Simulation summary

TiNbRu2 (Fm-3m), (211) surface by DFT (PBEsol) => electron work function 4.0 eV
KGaAl2SnP4 (P63mc), (21-30) surface by r2SCAN+rVV10 => ionization potential (IP) 4.3 eV
V3CrAl2O12 (C2/m, no. 12) by HSE06, on the structure from r2SCAN+U, of the electrons alone, at long wavelengths => n 2.187, birefringence Δn 0.179
ScW2C3 (P63/mmc), (10-11) surface by DFT (PBEsol) => surface energy 3.0 J/m²
BeIn6As4Se4 (F-43m), (100) surface by r2SCAN+rVV10 => surface energy 0.9 J/m²
ThBiNd2LaO4Te (P4mm, no. 99) by HSE06 hybrid DFT (remark: 4f moments left out) => net spin moment 0.0 μ_B/atom
NbTiAuCaO6 (R3, no. 146) by r2SCAN meta-GGA => B_0 144 GPa
CuSbTe2 (C2/m, no. 12) by r2SCAN+rVV10 => shear modulus 21 GPa, Young's modulus 51 GPa
Li3Sm3Te2O12 (Ia-3d) by the free ion's multiplets => free-ion μ_eff of the f ion at 300 K 1.6 Bohr magnetons
half-Heusler FeTaSb (F-43m, no. 216), temperature: 900, bands: hse06, carriers: holes, doping: 19 by AMSET without the carriers' screening of phonons (r2SCAN's bands fitted to HSE06's, with spin-orbit coupling) => AMSET-predicted Seebeck coefficient α at n_h = 10¹⁹ cm⁻³ and T = 900 K 602 uV/K, (S²σ)_max for hole doping (AMSET, T = 900 K) 86.3 μW/(cm K²), AMSET best-axis power factor S²σ at optimal hole doping at 900 K 86.3 μW/(cm K²), ratio of the maximum p-type power factor along the best axis to the worst-axis power factor at the same carrier concentration (AMSET, 900 K) 1.0, maximum p-type thermoelectric figure of merit at 900 K (assumed κ_L) 2.69
Si4ON4 (Pmc21) by r2SCAN meta-GGA => B_0 186 GPa
SnHf (P213, no. 198), spin-paired calculation by r2SCAN+rVV10 => ρ_calc 11.13 g/cm³, cohesive energy E_c 5.42 eV atom⁻¹, DOS at E_F 0.853 per eV per atom
HfO2 (Pmn21) by G0W0@r2SCAN => p-type Fermi surface complexity factor N_v*K* from G0W0 1.9, minimum directional hole effective mass (G₀W₀) 1.74 m_e, m_h* (G0W0, heaviest direction) 12.31 m_e, assured Fermi surface complexity factor for holes from G0W0 1.7, assured hole density-of-states effective mass (G0W0) 3.34 m_e
LiC6 (P63/mmc, no. 194) by r2SCAN meta-GGA => shear modulus 125 GPa, Young's modulus 297 GPa
Mn4Sb2S7 (P-1) by r2SCAN+rVV10 => ΔH_f -0.8 eV atom⁻¹
KC6 (0001) (P6/mmm, no. 191) by r2SCAN meta-GGA => electron work function 2.5 eV